r2SCAN+rVV10 predicts that amorphous 64.9TiO2-21.6La2O3-13.5Nb2O5 (mol%) (remark: a learned potential made the glass) has a density of 4.97 g/cm³.